Crystal; System; Theory; Remark; Calculated minimum vertical gap between the valence and conduction bands [eV]; lab value
zircon-type neodymium orthovanadate; structure relaxed at the r²SCAN level; G0W0@HSE06; 4f levels left out; 5.29; band gap = 3.72 eV (zircon, single crystal, optical absorption)
monoclinic nickel diphosphide; structure relaxed at the r²SCAN level; G0W0@HSE06; -; 1.00; optical gap = 0.73 eV (298 K)